With r2SCAN, we obtain for Pb2MgSnS4 (space group Pmm2, no. 25) (in the Pb2CdSnS4 lattice) an average nearest-neighbour interatomic distance of 2.803 Å and an average Mg-site bond length (6 nearest neighbors) of 2.782 Å.
Calculations on Sr2FeIr4Ge3 (space group P-4m2, no. 115) (uniaxial [110] strain of +1.5%, laterally clamped) with PBEsol yield an average nearest-neighbour interatomic distance of 2.637 Å, a minimum first-shell coordination distance d_min of Fe of 2.489 Å and a longest center-to-vertex distance in the Fe coordination polyhedron of 2.489 Å.
Calculations on Hf3NbO8 (space group Cmmm, no. 65) (uniaxial [001] strain of +2%, laterally clamped) with r2SCAN yield an average nearest-neighbour interatomic distance of 2.182 Å, a minimum first-shell coordination distance d_min of Nb of 2.177 Å and a longest center-to-vertex distance in the Nb coordination polyhedron of 2.190 Å.
Calculations on ScSe2 (space group Pma2, no. 28) (in the LaSe2 lattice) with r2SCAN yield an average nearest-neighbour interatomic distance of 2.649 Å and an average Sc-site bond length (9 nearest neighbors) of 3.220 Å.
With r2SCAN, we obtain for CsKS (space group Pnma, no. 62) (in the RbKS lattice) an average nearest-neighbour interatomic distance of 3.226 Å and an average Cs-site bond length (11 nearest neighbors) of 3.689 Å.
Calculations on Mo5CrN6 (space group C2/m, no. 12) (in the Hf5CrN6 lattice) with r2SCAN (remark: doubtful) yield an average nearest-neighbour interatomic distance of 2.154 Å and an average Mo-site bond length (6 nearest neighbors) of 2.266 Å.
With PBEsol, we obtain for RuCo4Ag3 (space group Pmmm, no. 47) (in the RuCo4Ni3 lattice) an average nearest-neighbour interatomic distance of 2.444 Å and an average Ag-site bond length (12 nearest neighbors) of 2.482 Å.
Calculations on La (space group I4/mmm, no. 139) with PBEsol (remark: doubtful) yield an average nearest-neighbour interatomic distance of 3.622 Å and a length of lattice vector c of 5.083 Å.
Calculations on CH8N4O4Te (space group P-1) (+2% biaxial strain in the (100) plane, other dimensions held) with r2SCAN+D3(BJ) yield an average nearest-neighbour interatomic distance of 1.242 Å, a minimum first-shell coordination distance d_min of N of 1.010 Å and a longest center-to-vertex distance in the N coordination polyhedron of 1.070 Å.
Calculations on La3Fe2Ge4 (space group C2/m, no. 12) (+2.4% [100]/[010] shear strain) with PBEsol yield an average nearest-neighbour interatomic distance of 2.582 Å, a minimum first-shell coordination distance d_min of Ge of 2.334 Å and a longest center-to-vertex distance in the Ge coordination polyhedron of 2.370 Å.
With HSE06, we obtain for cubic KNbO3 (uniaxial [001] strain of +1%, laterally clamped) an average nearest-neighbour interatomic distance of 2.159 Å, a minimum first-shell coordination distance d_min of O of 1.990 Å and a longest center-to-vertex distance in the O coordination polyhedron of 2.010 Å.
With r2SCAN, we obtain for Pt2Co2GeSi3 (space group Pm) (+1.8% shear strain between [001] and [010]) an average nearest-neighbour interatomic distance of 2.319 Å, a minimum first-shell coordination distance d_min of Si of 2.260 Å and a longest center-to-vertex distance in the Si coordination polyhedron of 2.788 Å.
Calculations on BaSi4O9 (space group C2) (on the lattice of PbSi4O9) with HSE06 yield an average nearest-neighbour interatomic distance of 1.701 Å and an average Ba-site bond length (7 nearest neighbors) of 2.658 Å.
Calculations on Sr2Fe3O5 (space group Immm, no. 71) (in the Sr2Cu3O5 lattice) with PBEsol yield an average nearest-neighbour interatomic distance of 2.056 Å and a mean distance between the Fe site and its first-shell neighbors of 2.015 Å.
Calculations on CoPd3Pt3 (space group R3m, no. 160) (in the CoPd3Ni3 lattice) with r2SCAN yield an average nearest-neighbour interatomic distance of 2.562 Å and an average Pt-site bond length (12 nearest neighbors) of 2.620 Å.
With PBEsol, we obtain for MnFe3CoNi (space group Pm, no. 6) (in the MnFe3PdNi lattice) an average nearest-neighbour interatomic distance of 2.466 Å and an average Co-site bond length (12 nearest neighbors) of 2.548 Å.